r²SCAN gives CuGaSe2 (No. 33) a magnetization M of 0.00 μ_B/atom. r²SCAN predicts that CsPdInF6 (F-43m) has a magnetization M of 0.00 μ_B/atom. r²SCAN predicts that Rh3P (Pnma) has a magnetization M of 0.00 μ_B/atom. r²SCAN gives Ag3F8 (P21/c) a transport spin polarization for the optimal current direction of 0.0 %, a largest altermagnetic band splitting of 0.00 eV, an average AM spin splitting of 0.000 eV and an energy of the lowest non-altermagnetic order relative to the lowest altermagnetic order of -1.2 meV per magnetic atom.